Computed values

formula  system  functional  remark  result
a free-standing (001) film of 6 cation layers cut from monoclinic (P21/c) Hf0.5Zr0.5O2  Hf and Zr in alternate planes, 2×1 cell, bare, doped with 1 Ba for Hf and 1 O vacancy per 53 Å² cell, dopants in the middle layers  LDA on r2SCAN+rVV10 geometries  not checked against measurements  energy of solution per Ba ion, rock-salt BaO taken up, monoclinic HfO$_2$ given off 1.228 eV per Ba
M-phase (P21/c) ZrO$_2$ (001) film with 6 layers of metal ions and vacuum on both sides  2 × 1 lateral supercell, no passivation, Ba_Zr ×1 and V_O ×1 per 54 Å² cell, dopants in the mid-slab layers  PBEsol on r2SCAN+rVV10 geometries  not checked against measurements; the doped film is only metastable  energy of solution per Ba ion, rock-salt BaO taken up, monoclinic ZrO$_2$ given off 1.185 eV per Ba; absolute difference in vacuum-level step between the doped and undoped films 0.59 eV